## hexagonal nickel selenide [P6₃/mmc, hexagonal]
SevenNet-0 (machine-learned potential) results
heat of formation: -0.2 eV atom⁻¹
expt.: NiSe (phase not stated): formation enthalpy = -14.1 kcal/mol (298 K)